Q: What does HSE06 give for interstitial O near the interface of HfO₂/SiO₂ on Si(001) (interface 1 (upper (001) face of Si, against SiO₂), 0.8 Å deep in Si, 2 bonded Si neighbours when charged 0, 2 when charged -2) (remark: one site in one model; its depth differs with its charge)?
A: The net spin moment, q = -1 is 1 Bohr magnetons, the nearest-neighbour distance of the O atom (O–Si), q = -1 is 1.616 Å, the intrinsic atomic orbital charge, O atom, q = -1 is -0.85 e and the maximum Hirshfeld spin moment on a single atom (O), charge state -1 is 0.67 Bohr magnetons.

Q: What does HSE06 give for substitutional Si on the C site near the SiO₂/4H-SiC(112̄0) interface (at a depth of 2.0 Å in the 4H-SiC from interface 1, site bound to 4 Si) (remark: one site in one model)?
A: The net spin moment, q = 0 is 0.00 Bohr magnetons, the nearest-neighbour distance of the Si atom (Si–C), q = 0 is 2.048 Å and the intrinsic atomic orbital charge, Si atom, q = 0 is 0.08 e.